Calculated properties

Al4NiIr2Ru in #99, (110)-oriented surface, 10.5 Å film / PBEsol / specific surface energy 2.23 J/m^2
BiInTe2 in #160, (11-20)-oriented surface, 13.1 Å film / r²SCAN+SOC (remark: doubtful: it includes the strain energy of another functional's geometry) / specific surface energy 0.24 J/m^2
Rh2ZnIn5 in P42/m, (001) surface, 3.6 Å film / r²SCAN+rVV10 / specific surface energy 1.44 J/m^2
GaCuPdBa in #160, (11-20)-oriented surface, 8.7 Å film / r2SCAN / specific surface energy 0.85 J/m^2
LuH2O2Cl in #11, (010)-oriented surface, 3.5 Å film / r2SCAN / specific surface energy 0.38 J/m^2
Ag2Pt3 in #139, (101)-oriented surface, 8.3 Å film / r²SCAN+SOC (remark: doubtful: it includes the strain energy of another functional's geometry) / specific surface energy 1.54 J/m^2
ZnNi2Y in #51, (001)-oriented surface, 13.0 Å film / r2SCAN / specific surface energy 0.98 J/m^2
PbRhZrLi in #216, (110)-oriented surface, 6.9 Å film / r2SCAN / specific surface energy 1.44 J/m^2
KCl3 (potassium trichloride) in #2, (001)-oriented surface, 22.8 Å film / PBEsol+D3(BJ) (remark: doubtful: it includes the strain energy of another functional's geometry) / specific surface energy 0.14 J/m^2
Zn3PtSc3Si2 in #189, (10-10)-oriented surface, 16.9 Å film / HSE12s (remark: doubtful: it includes the strain energy of another functional's geometry) / specific surface energy 1.65 J/m^2
Sc8Y in #139, (110)-oriented surface, 6.9 Å film / HSE06 (remark: doubtful: it includes the strain energy of another functional's geometry) / specific surface energy 1.20 J/m^2
IrRh2Pt in P4/mmm, (110) surface, 7.6 Å film / LDA (remark: doubtful: it includes the strain energy of another functional's geometry) / specific surface energy 3.30 J/m^2
Pd7V5 in #12, (100)-oriented surface, 8.1 Å film / LDA (remark: doubtful: it includes the strain energy of another functional's geometry) / specific surface energy 2.73 J/m^2
YScAgCu in P4mm, (110) surface, 11.9 Å film / r2SCAN / specific surface energy 1.16 J/m^2
BeHgZnTe3 in Imm2, (010) surface, 6.4 Å film / PBEsol / specific surface energy 0.33 J/m^2
HfGe2 (hafnium digermanide) in #180, (0001)-oriented surface, 21.0 Å film / LDA (remark: doubtful: it includes the strain energy of another functional's geometry) / specific surface energy 1.84 J/m^2